Simulation summary

Co2CaSiSb [I4mm], (001) in-plane biaxial strain of -1.2% by DFT-r2SCAN → cell volume per atom 17 Å³/atom
barium indium oxide Ba3InO [Pm-3m] by DFT-PBEsol → cell volume per atom 32 Å³/atom
Ba4GeP [P4/mmm] by DFT (LDA) → cell volume per atom 37 Å³/atom
Ba2AlNbO6 (barium aluminum niobate) [Fm-3m] by DFT (LDA) → cell volume per atom 12 Å³/atom
CoRh2Au [I-4m2] by DFT-HSE06 → cell volume per atom 15 Å³/atom
ScGaAl2N4 [P3m1], at 6 GPa by WC → cell volume per atom 11 Å³/atom
TaAu3 intermetallic [Pmmn] by DFT-r2SCAN → cell volume per atom 17 Å³/atom
ordered Ge0.25Si0.75 [C2/m] by GFN1-xTB (tight binding) → cell volume per atom 23 Å³/atom
Cu4S3O [I-42m], at a pressure of 7.5 GPa by DFT-PBEsol → cell volume per atom 14 Å³/atom
zinc hafnium bismuth antimonide Zn4Hf4Bi3Sb [I4mm] by DFT-HSE06 → cell volume per atom 22 Å³/atom
AgYAl4 intermetallic [Immm] by SevenNet-l3i5 (machine-learned potential) (remark: doubtful: it relaxed to a cell whose proportions differ from the given one's by over 8%) → cell volume per atom 20 Å³/atom
AlInPAs [Pmm2] by DFT (LDA) → cell volume per atom 23 Å³/atom
BiAgFr2Br3Cl3 [Fmm2] by r²SCAN+D3(BJ)-ATM → cell volume per atom 34 Å³/atom
NbMo5 intermetallic [Cmmm] by r²SCAN+SOC → cell volume per atom 16 Å³/atom
MgLaPtGe2 [I-4m2] by PET-OMat-S (machine-learned potential) → cell volume per atom 20 Å³/atom
MnNiIrPt intermetallic [Pmmm] by DFT-PBEsol → cell volume per atom 13 Å³/atom